First-principles data

[scalar-relativistic CCSD(T)] pair of neutral C and Fe atoms in vacuum, lowest electronic state found, relative to the separated-atom limit (remark: not checked against measurements): two-body interaction energy at 0.8 Å separation = 50.22 eV, two-body interaction energy at 0.9 Å separation = 26.53 eV, two-body interaction energy at 1 Å separation = 13.24 eV, two-body interaction energy at 1.1 Å separation = 5.614 eV, two-body interaction energy at 1.2 Å separation = 1.204 eV, two-body interaction energy at 1.3 Å separation = -1.394 eV
[scalar-relativistic MP2] pair of neutral Mn and Ta atoms in vacuum, lowest electronic state found, relative to the separated-atom limit (remark: not checked against measurements): two-body interaction energy at 0.4 Å separation = 4513.6 eV, two-body interaction energy at 0.45 Å separation = 3130.1 eV, two-body interaction energy at 0.5 Å separation = 2230.3 eV, two-body interaction energy at 0.6 Å separation = 1197.7 eV, two-body interaction energy at 0.7 Å separation = 655.3 eV, two-body interaction energy at 0.8 Å separation = 359.4 eV
[scalar-relativistic PBE0] an isolated pair of neutral Rb and Os atoms, lowest electronic state found, relative to the separate atoms (remark: not checked against measurements): two-body interaction energy at 0.8 Å separation = 594.7 eV, two-body interaction energy at 0.9 Å separation = 366.3 eV, two-body interaction energy at 1 Å separation = 228.5 eV
[scalar-relativistic ωB97M-V] pair of neutral Ne and S atoms in vacuum, lowest electronic state found, relative to the separated-atom limit (remark: not checked against measurements): two-body interaction energy at 0.1 Å separation = 11833.6 eV, two-body interaction energy at 0.125 Å separation = 8309.7 eV, two-body interaction energy at 0.15 Å separation = 6135.3 eV, two-body interaction energy at 0.2 Å separation = 3633.1 eV, two-body interaction energy at 0.25 Å separation = 2290.2 eV, two-body interaction energy at 0.3 Å separation = 1518.4 eV
[scalar-relativistic CCSD(T)] pair of neutral Co and Rh atoms in vacuum, lowest electronic state found, relative to the separated-atom limit (remark: not checked against measurements): two-body interaction energy at 0.7 Å separation = 548.0 eV, two-body interaction energy at 0.8 Å separation = 310.5 eV, two-body interaction energy at 0.9 Å separation = 182.9 eV, two-body interaction energy at 1 Å separation = 109.9 eV, two-body interaction energy at 1.1 Å separation = 66.35 eV, two-body interaction energy at 1.2 Å separation = 39.73 eV
[scalar-relativistic ωB97M-V] an isolated pair of neutral Li and Mo atoms, lowest electronic state found, relative to the separate atoms (remark: not checked against measurements): two-body interaction energy at 0.8 Å separation = 66.25 eV, two-body interaction energy at 0.9 Å separation = 42.09 eV, two-body interaction energy at 1 Å separation = 26.81 eV, two-body interaction energy at 1.1 Å separation = 17.25 eV, two-body interaction energy at 1.2 Å separation = 11.37 eV, two-body interaction energy at 1.3 Å separation = 7.822 eV
[scalar-relativistic Hartree-Fock] pair of neutral Mg and Sc atoms in vacuum, lowest electronic state found, relative to the separated-atom limit (remark: not checked against measurements): two-body interaction energy at 1.6 Å separation = 9.575 eV, two-body interaction energy at 1.8 Å separation = 5.780 eV, two-body interaction energy at 2 Å separation = 3.617 eV, two-body interaction energy at 2.2 Å separation = 2.318 eV, two-body interaction energy at 2.4 Å separation = 1.550 eV, two-body interaction energy at 2.6 Å separation = 1.122 eV
[scalar-relativistic r2SCAN] pair of neutral Ti and Tc atoms in vacuum, lowest electronic state found, relative to the separated-atom limit (remark: not checked against measurements): two-body interaction energy at 0.25 Å separation = 9786.4 eV, two-body interaction energy at 0.3 Å separation = 6521.4 eV, two-body interaction energy at 0.35 Å separation = 4369.0 eV, two-body interaction energy at 0.4 Å separation = 3034.9 eV, two-body interaction energy at 0.45 Å separation = 2181.7 eV, two-body interaction energy at 0.5 Å separation = 1603.4 eV